First-principles data

crystal, symmetry, case, method, remark, density of states N(E) averaged over approximately EF ± 0.2 eV [states/eV per atom]
BaInGa2Ge, C2, "(100) surface, 9.7 Å film", HISS+SOC, doubtful, 0.247